Relaxed structures from a DFT study of interstitial O in MgO (Fm-3m)

They can include metastable forms, forms that only their symmetry keeps from distorting, and reference structures, such as a clean host or a free molecule. Many lattices were held, and may come from another functional. Learned potentials proposed many of the starting structures, and made any amorphous part.

A supercell with the defect (39 Mg and 40 O atoms, charge -2), relaxed in r2SCAN:
79
Lattice="-6.3057 4.2038 -6.3057 4.2038 6.3057 -6.3057 6.3057 -4.2038 -6.3057" pbc="T T T"
Mg 2.129 4.175 -14.673
Mg 6.333 4.203 -14.698
O 2.105 6.3 -14.699
Mg 4.203 6.279 -14.727
O 4.284 4.204 -14.638
O 8.688 2.38 -12.893
Mg 2.117 2.107 -12.6
O 4.194 2.11 -12.61
Mg 6.301 2.107 -12.622
O 0.073 2.175 -12.6
Mg 0.01 4.21 -12.616
O 2.113 4.221 -12.604
Mg 4.224 4.206 -12.592
O 6.32 4.224 -12.603
O -0.012 6.289 -12.604
Mg 2.092 6.3 -12.616
Mg -0.016 8.403 -12.6
O 7.357 1.051 -11.56
O 0.022 -0.014 -10.518
Mg 2.102 0 -10.5
O 4.181 0.014 -10.518
Mg 6.294 -0.001 -10.502
O -2.094 2.11 -10.512
Mg 0.002 2.082 -10.529
O 2.105 2.106 -10.505
Mg 4.164 2.132 -10.483
Mg 8.417 2.104 -10.499
Mg -2.098 4.188 -10.522
O 0.017 4.192 -10.517
Mg 2.096 4.214 -10.505
Mg 6.287 4.241 -10.482
O 4.13 4.277 -10.521
O -2.029 6.232 -10.521
Mg 0.006 6.295 -10.505
O 2.085 6.318 -10.517
Mg -2.061 8.378 -10.483
O -0.003 8.404 -10.505
O 8.69 -0.277 -10.229
O 6.024 2.38 -10.228
O 4.203 -2.022 -8.483
O 0 2.023 -8.483
O -2.165 4.203 -8.481
Mg 6.31 -2.103 -8.401
O 2.102 0 -8.407
Mg 4.204 0.027 -8.422
O 6.303 0.006 -8.393
Mg -2.106 2.104 -8.401
Mg 2.075 2.104 -8.392
Mg 6.278 2.131 -8.366
Mg -4.204 4.204 -8.409
Mg -0.029 4.177 -8.448
O 2.096 4.201 -8.422
Mg 4.206 4.208 -8.415
Mg -2.104 6.302 -8.416
O 0.006 6.308 -8.423
Mg 2.131 6.333 -8.449
O 4.123 2.102 -8.332
O 6.304 4.266 -8.335
O -4.203 6.244 -8.336
O -0.282 3.926 -6.587
Mg 4.234 -2.065 -6.332
O -0.004 0.004 -6.31
Mg 2.102 0 -6.315
O 4.207 -0.004 -6.31
O -2.176 2.029 -6.295
Mg -0.03 2.065 -6.332
O 2.088 2.082 -6.297
Mg 4.183 2.1 -6.286
Mg -6.266 4.223 -6.334
O -4.204 4.204 -6.278
Mg -2.143 4.186 -6.334
Mg 2.109 4.199 -6.314
O 4.214 4.196 -6.304
Mg -0.005 0.016 -4.216
O 2.102 0 -4.233
Mg -2.104 2.123 -4.224
O -0.008 2.094 -4.206
Mg 2.12 2.065 -4.177
O 0.063 0.002 -2.176

A supercell with the defect (39 Mg and 40 O atoms, charge -2), relaxed in HSE06:
79
Lattice="-6.3057 4.2038 -6.3057 4.2038 6.3057 -6.3057 6.3057 -4.2038 -6.3057" pbc="T T T"
Mg 2.129 4.175 -14.673
Mg 6.333 4.203 -14.698
O 2.105 6.3 -14.699
Mg 4.203 6.279 -14.727
O 4.284 4.204 -14.638
O 8.688 2.38 -12.893
Mg 2.117 2.107 -12.6
O 4.194 2.11 -12.61
Mg 6.301 2.107 -12.622
O 0.073 2.175 -12.6
Mg 0.01 4.21 -12.616
O 2.113 4.221 -12.604
Mg 4.224 4.206 -12.592
O 6.32 4.224 -12.603
O -0.012 6.289 -12.604
Mg 2.092 6.3 -12.616
Mg -0.016 8.403 -12.6
O 7.357 1.051 -11.56
O 0.022 -0.014 -10.518
Mg 2.102 0 -10.5
O 4.181 0.014 -10.518
Mg 6.294 -0.001 -10.502
O -2.094 2.11 -10.512
Mg 0.002 2.082 -10.529
O 2.105 2.106 -10.505
Mg 4.164 2.132 -10.483
Mg 8.417 2.104 -10.499
Mg -2.098 4.188 -10.522
O 0.017 4.192 -10.517
Mg 2.096 4.214 -10.505
Mg 6.287 4.241 -10.482
O 4.13 4.277 -10.521
O -2.029 6.232 -10.521
Mg 0.006 6.295 -10.505
O 2.085 6.318 -10.517
Mg -2.061 8.378 -10.483
O -0.003 8.404 -10.505
O 8.69 -0.277 -10.229
O 6.024 2.38 -10.228
O 4.203 -2.022 -8.483
O 0 2.023 -8.483
O -2.165 4.203 -8.481
Mg 6.31 -2.103 -8.401
O 2.102 0 -8.407
Mg 4.204 0.027 -8.422
O 6.303 0.006 -8.393
Mg -2.106 2.104 -8.401
Mg 2.075 2.104 -8.392
Mg 6.278 2.131 -8.366
Mg -4.204 4.204 -8.409
Mg -0.029 4.177 -8.448
O 2.096 4.201 -8.422
Mg 4.206 4.208 -8.415
Mg -2.104 6.302 -8.416
O 0.006 6.308 -8.423
Mg 2.131 6.333 -8.449
O 4.123 2.102 -8.332
O 6.304 4.266 -8.335
O -4.203 6.244 -8.336
O -0.282 3.926 -6.587
Mg 4.234 -2.065 -6.332
O -0.004 0.004 -6.31
Mg 2.102 0 -6.315
O 4.207 -0.004 -6.31
O -2.176 2.029 -6.295
Mg -0.03 2.065 -6.332
O 2.088 2.082 -6.297
Mg 4.183 2.1 -6.286
Mg -6.266 4.223 -6.334
O -4.204 4.204 -6.278
Mg -2.143 4.186 -6.334
Mg 2.109 4.199 -6.314
O 4.214 4.196 -6.304
Mg -0.005 0.016 -4.216
O 2.102 0 -4.233
Mg -2.104 2.123 -4.224
O -0.008 2.094 -4.206
Mg 2.12 2.065 -4.177
O 0.063 0.002 -2.176

A supercell with the defect (39 Mg and 40 O atoms, charge -2), relaxed in PBEsol:
79
Lattice="-6.3057 4.2038 -6.3057 4.2038 6.3057 -6.3057 6.3057 -4.2038 -6.3057" pbc="T T T"
Mg 2.126 4.176 -14.671
Mg 6.334 4.202 -14.699
O 2.105 6.301 -14.697
Mg 4.203 6.278 -14.727
O 4.283 4.204 -14.638
O 8.685 2.377 -12.891
Mg 2.117 2.107 -12.6
O 4.193 2.11 -12.611
Mg 6.299 2.11 -12.623
O 0.071 2.174 -12.599
Mg 0.009 4.21 -12.615
O 2.113 4.221 -12.603
Mg 4.224 4.206 -12.591
O 6.32 4.225 -12.603
O -0.012 6.289 -12.603
Mg 2.093 6.3 -12.615
Mg -0.015 8.403 -12.6
O 7.356 1.051 -11.56
O 0.023 -0.014 -10.518
Mg 2.102 0 -10.499
O 4.181 0.014 -10.518
Mg 6.294 -0.004 -10.498
O -2.093 2.111 -10.51
Mg 0.002 2.082 -10.53
O 2.104 2.106 -10.505
Mg 4.163 2.131 -10.485
Mg 8.418 2.106 -10.497
Mg -2.097 4.189 -10.522
O 0.017 4.192 -10.518
Mg 2.095 4.213 -10.506
Mg 6.289 4.243 -10.483
O 4.132 4.276 -10.522
O -2.03 6.234 -10.522
Mg 0.006 6.296 -10.506
O 2.085 6.318 -10.518
Mg -2.061 8.379 -10.485
O -0.002 8.404 -10.505
O 8.687 -0.275 -10.231
O 6.027 2.378 -10.23
O 4.203 -2.023 -8.482
O 0.001 2.023 -8.482
O -2.164 4.205 -8.48
Mg -0.028 4.179 -8.451
Mg 2.13 6.33 -8.451
Mg 6.307 -2.106 -8.398
O 2.102 0 -8.407
Mg 4.205 0.028 -8.421
O 6.302 0.005 -8.392
Mg -2.104 2.106 -8.398
Mg 2.074 2.104 -8.393
Mg 6.281 2.13 -8.365
Mg -4.204 4.204 -8.408
O 2.097 4.201 -8.424
Mg 4.208 4.206 -8.418
Mg -2.107 6.304 -8.418
O 0.005 6.309 -8.424
O 4.124 2.102 -8.333
O 6.307 4.266 -8.336
O -4.206 6.244 -8.336
O -0.278 3.928 -6.585
Mg 4.232 -2.064 -6.331
O -0.004 0.003 -6.31
Mg 2.102 0 -6.316
O 4.207 -0.003 -6.31
O -2.174 2.031 -6.294
Mg -0.029 2.064 -6.331
O 2.087 2.081 -6.297
Mg 4.183 2.1 -6.285
Mg -6.265 4.22 -6.333
O -4.204 4.204 -6.277
Mg -2.143 4.188 -6.333
Mg 2.109 4.196 -6.317
O 4.215 4.195 -6.305
Mg -0.005 0.015 -4.216
O 2.102 0 -4.233
Mg -2.104 2.123 -4.224
O -0.009 2.093 -4.205
Mg 2.118 2.064 -4.177
O 0.062 -0.001 -2.175

A supercell with the defect (39 Mg and 40 O atoms, charge -2), relaxed in RPBE:
79
Lattice="-6.3057 4.2038 -6.3057 4.2038 6.3057 -6.3057 6.3057 -4.2038 -6.3057" pbc="T T T"
O 4.225 6.291 -16.825
Mg 2.125 4.177 -14.67
Mg 6.335 4.202 -14.698
O 2.104 6.3 -14.698
Mg 4.202 6.277 -14.728
O 4.283 4.204 -14.639
O 8.683 2.375 -12.889
Mg 2.117 2.107 -12.599
O 4.194 2.109 -12.61
Mg 6.299 2.11 -12.624
O 0.071 2.173 -12.6
Mg 0.008 4.211 -12.616
O 2.113 4.22 -12.603
Mg 4.225 4.204 -12.591
O 6.321 4.224 -12.602
O -0.012 6.29 -12.603
Mg 2.093 6.299 -12.615
Mg -0.016 8.403 -12.599
O 7.356 1.051 -11.56
Mg 2.102 0 -10.498
O 4.183 0.015 -10.519
Mg 6.294 -0.004 -10.498
O -2.094 2.11 -10.511
Mg 0 2.081 -10.531
O 2.103 2.106 -10.505
Mg 4.163 2.13 -10.485
Mg 8.418 2.106 -10.497
Mg -2.097 4.188 -10.523
O 0.016 4.192 -10.519
Mg 2.095 4.213 -10.506
Mg 6.29 4.243 -10.483
O 4.132 4.275 -10.522
O -2.031 6.235 -10.521
Mg 0.007 6.297 -10.506
O 2.086 6.318 -10.519
Mg -2.061 8.38 -10.485
O -0.001 8.404 -10.505
O 8.685 -0.273 -10.232
O 6.029 2.376 -10.232
O 4.204 -2.023 -8.482
O 0 2.023 -8.482
O -2.164 4.205 -8.48
Mg -0.028 4.18 -8.451
Mg 2.129 6.329 -8.452
Mg 6.307 -2.106 -8.398
O 2.102 0 -8.407
Mg 4.205 0.029 -8.422
O 6.303 0.006 -8.393
Mg -2.103 2.106 -8.398
Mg 2.073 2.104 -8.393
Mg 6.282 2.13 -8.364
Mg -4.204 4.204 -8.408
O 2.096 4.202 -8.423
Mg 4.208 4.205 -8.418
Mg -2.106 6.305 -8.418
O 0.006 6.308 -8.423
O 4.124 2.102 -8.333
O 6.307 4.265 -8.336
O -4.206 6.245 -8.336
O -0.276 3.93 -6.584
Mg 4.232 -2.063 -6.33
O -0.004 0.002 -6.311
Mg 2.102 0 -6.317
O 4.207 -0.002 -6.311
O -2.173 2.031 -6.294
Mg -0.028 2.063 -6.33
O 2.086 2.082 -6.296
Mg 4.182 2.102 -6.285
Mg -6.265 4.22 -6.333
O -4.204 4.204 -6.277
Mg -2.143 4.189 -6.333
Mg 2.109 4.196 -6.317
O 4.213 4.197 -6.305
Mg -0.005 0.016 -4.217
O 2.102 0 -4.233
Mg -2.102 2.123 -4.225
O -0.007 2.094 -4.206
Mg 2.117 2.063 -4.177
O 0.061 -0.001 -2.174
